First-principles data

Task: estimate the LC-ωPBE-D3(BJ)/SMD//B3LYP-D4 with no outer waters result for the substitution step from [NbOF(OH)2(H2O)2] + HF to [NbOF2(OH)(H2O)2] + H2O in water (remark: not checked against measurements, and ωB97M-V/SMD's mean absolute error on binding constants is 8.1 log units).
Answer: common logarithm of the reaction equilibrium constant at 25 °C 8.6

Q: What does ωB97M-V/SMD//B3LYP-D4 with no outer waters and a literature proton hydration energy give for the aqueous equilibrium [TaO(OH)3(H2O)2] + NCS⁻ + H⁺ ⇌ [Ta(NCS)(OH)4(H2O)] + H2O (ligand, in any protonation state: thiocyanate) (remark: not checked against measurements, and ωB97M-V/SMD's mean absolute error on binding constants is 8.1 log units)?
A: The common logarithm of the reaction equilibrium constant at 25 °C is 6.2 and the standard reaction free energy ΔG° at 25 °C is -35.4 kJ mol⁻¹.

Task: estimate the PBE0-D3(BJ)/SMD//B3LYP-D4 with 12 explicit outer waters result for the aqueous equilibrium [SiO2F2]²⁻ + HF + H2O ⇌ [SiF3(OH)3]²⁻ (remark: not checked against measurements, and ωB97M-V/SMD's mean absolute error on binding constants is 1.8 log units).
Answer: common logarithm of the reaction equilibrium constant at 25 °C -0.2

Q: What does PBE0-D3(BJ)/SMD//B3LYP-D4 with no outer waters and a literature proton hydration energy give for the ligand exchange [Ta(SO4)(OH)3(H2O)2] + HSO4⁻ + H⁺ → [Ta(SO4)2(OH)(H2O)3] + H2O in water (ligand, in any protonation state: sulfate) (remark: not checked against measurements, and ωB97M-V/SMD's mean absolute error on binding constants is 8.1 log units)?
A: The common logarithm of the reaction equilibrium constant at 25 °C is -9.9.

Task: estimate the PBE0-D3(BJ)/SMD//B3LYP-D4 with no outer waters result for the substitution step from [WO2(C2H4O2)(OH)2(H2O)] + C2H4O2 to [WO2(C2H4O2)2(OH)2] + H2O in water (ligand, in any protonation state: acetate) (remark: not checked against measurements, and ωB97M-V/SMD's mean absolute error on binding constants is 8.1 log units).
Answer: common logarithm of the reaction equilibrium constant at 25 °C -2.0

Q: What does r²SCAN-D4/SMD//B3LYP-D4 with no outer waters give for the ligand exchange [Hf(C2H5NO2)(OH)4(H2O)] + C2H5NO2 → [Hf(C2H4NO2)2(OH)2(H2O)] + 2 H2O in water (ligand, in any protonation state: glycinate) (remark: not checked against measurements, and ωB97M-V/SMD's mean absolute error on binding constants is 8.1 log units)?
A: The common logarithm of the reaction equilibrium constant at 25 °C is 4.4.

Task: estimate the ωB97M-V/C-PCM//B3LYP-D4 with no outer waters result for the reaction [TiO(H2O)5]²⁺ + C5H8O2 ⇌ [Ti(C5H7O2)(OH)(H2O)3]²⁺ + 2 H2O in aqueous solution (ligand, in any protonation state: acetylacetonate) (remark: not checked against measurements, and ωB97M-V/SMD's mean absolute error on binding constants is 8.1 log units).
Answer: common logarithm of the reaction equilibrium constant at 25 °C 3.3

Task: estimate the LC-ωPBE-D3(BJ)/SMD//B3LYP-D4 with no outer waters result for the aqueous equilibrium [Ti(OH)4(H2O)2] + C2H5NO2 ⇌ [Ti(C2H4NO2)(OH)3(H2O)] + 2 H2O (ligand, in any protonation state: glycinate) (remark: not checked against measurements, and ωB97M-V/SMD's mean absolute error on binding constants is 8.1 log units).
Answer: common logarithm of the reaction equilibrium constant at 25 °C 9.8